Task: estimate the DFT-PBEsol result for ordered LiBa0.75Sr0.25F3 in #229.
Answer: V/N 12 Å³/atom

Task: estimate the DFT-r2SCAN result for M′-samarium tantalate.
Answer: V/N 13 Å³/atom

Q: What does DFT-r2SCAN give for Au2MnAl in Fm-3m?
A: The V/N is 16 Å³/atom.

Q: What does r2SCAN+rVV10 give for cesium tin phosphide (Cs2SnP2) in #15?
A: The V/N is 36 Å³/atom.